Compound	Symmetry	Method	E_form [eV atom⁻¹]	experimental value
Al₂ZnO₄ spinel	Fd3̄m, no. 227	DFT-r2SCAN	-2.9	formation enthalpy = -2067 kJ/mol (cubic)
KInS2	C2/c	optB86b-vdW	-1.0	-
Co₃LuB₂	P6/mmm, no. 191	MS2	-0.4	-
Pb₂RbBr₅	I4/mcm, no. 140	HSE06, corrected for spin-orbit coupling	-1.2	-